Simulation summary

Q: What does a search for surface states (r2SCAN) give for BaSi4O9 in Ama2, No. 40?
A: The calculated reach of filled surface states into the gap is 0.33 eV.